According to r2SCAN+rVV10, Fe_Ti at the 180° domain wall parallel to (100) in the tetragonal phase of BaTiO3 (film lattice parameters a and b pinned to SrTiO3, defect charge -1, on site (0.5, 0.5, 0.5) of the non-polar prototype cell, one defect in every 65 Å² of wall plane) (remark: not checked against measurements; uncorrected for its images' field, which can attract the wall) has a defect-to-DW binding energy (positive means attraction) of 0.010 eV and an absolute value of the defect energy difference between the two domains of 0.000 eV. According to LAK on r2SCAN geometries, an O atom (bonded to 1 In and 2 Ga at 1.87 to 2.10 Å) in amorphous indium-gallium oxide (1:2 In:Ga) (non-defective cell, melt-quench realization 2) (remark: such values missed their lab check; a learned potential made the glass) has a ¹⁷O quadrupolar coupling constant C_Q of 4.81 MHz.